Calculated properties

Task: estimate the r2SCAN+U result for monoclinic SrCaCrNbO6 [Pc].
Answer: compression modulus 179 GPa

Task: estimate the r2SCAN+rVV10 result for monoclinic HoMoO4Cl [C2/m].
Answer: compression modulus 85 GPa

Q: What does r2SCAN+rVV10 give for trigonal ordered Mg0.5Cd0.5Se0.5S0.5 [P3m1]?
A: The compression modulus is 56 GPa.

Q: What does r2SCAN give for monoclinic Ba8MnNb7O28 [Cm]?
A: The compression modulus is 50 GPa.

Q: What does r2SCAN give for orthorhombic Cu3Co9O16 [C222]?
A: The compression modulus is 216 GPa.

Task: estimate the r2SCAN result for hexagonal LaPt3Al2 [P6/mmm].
Answer: compression modulus 159 GPa

Task: estimate the r2SCAN result for tetragonal NiCd [P4/mmm].
Answer: compression modulus 131 GPa

Task: estimate the r2SCAN result for tetragonal Rb3MnBr5 [I4/mcm].
Answer: compression modulus 13 GPa

Task: estimate the r2SCAN+rVV10 result for orthorhombic PbZrO4 [Cmmm].
Answer: compression modulus 182 GPa

Task: estimate the r2SCAN+rVV10 result for trigonal ZnGa3ON3 [P3m1].
Answer: compression modulus 188 GPa

Task: estimate the r2SCAN result for rhombohedral V3Mn3Si2 [R3m].
Answer: compression modulus 208 GPa

Q: What does r2SCAN give for hexagonal Zn18TaW17N36 [P-6m2]?
A: The compression modulus is 286 GPa.

Task: estimate the r2SCAN+rVV10 result for tetragonal CeB4 [P4/mbm].
Answer: compression modulus 184 GPa

Task: estimate the r2SCAN+rVV10 result for NbCoSn half-Heusler.
Answer: compression modulus 174 GPa

Task: estimate the r2SCAN+rVV10 result for AgBi7Sb24Se48 [Cm].
Answer: compression modulus 27 GPa

Task: estimate the r2SCAN+rVV10 result for black P [Cmce].
Answer: compression modulus 35 GPa
Measurements on it find a bulk modulus of 30 GPa (black).

Task: estimate the r2SCAN+rVV10 result for rhombohedral TaBSe [R-3m].
Answer: compression modulus 79 GPa

Q: What does r2SCAN give for Dy2Cd3 [Cmcm]?
A: The compression modulus is 59 GPa.

Q: What does r2SCAN+U give for tetragonal RbBrF4 [I4/mcm]?
A: The compression modulus is 21 GPa.

Task: estimate the r2SCAN+U result for Sr2MnNbO6 [I4/m].
Answer: compression modulus 157 GPa

Q: What does r2SCAN give for monoclinic Mg6Pt5Cu [P2/m]?
A: The compression modulus is 124 GPa.

Q: What does r2SCAN+rVV10 give for monoclinic AuIn16Ge16Te47 [Cm]?
A: The compression modulus is 26 GPa.

Task: estimate the r2SCAN result for monoclinic Sc5SbTe5 [Cm].
Answer: compression modulus 52 GPa

Q: What does r2SCAN+U give for monoclinic Y8MgNi3F32 [C2/m]?
A: The compression modulus is 97 GPa.

Task: estimate the r2SCAN+rVV10 result for tetragonal AuInSe2 [I-42m].
Answer: compression modulus 27 GPa

Q: What does r2SCAN give for cubic Zr6Pd7Al16 [Fm-3m]?
A: The compression modulus is 141 GPa.

Task: estimate the r2SCAN result for orthorhombic Mn2B3 [Cmcm] (NM calculation).
Answer: compression modulus 314 GPa

Q: What does PBEsol give for monoclinic Ni7Cu3 [C2/m]?
A: The compression modulus is 212 GPa.

Task: estimate the r2SCAN result for trigonal Ba2H3I [P-3m1].
Answer: compression modulus 29 GPa

Q: What does r2SCAN give for Ca6ZrO8 [Fm-3m]?
A: The compression modulus is 108 GPa.

Q: What does r2SCAN give for rhombohedral Mo3Te4 [R-3]?
A: The compression modulus is 37 GPa.

Task: estimate the r2SCAN result for monoclinic Nb2Te2Se [C2/m].
Answer: compression modulus 51 GPa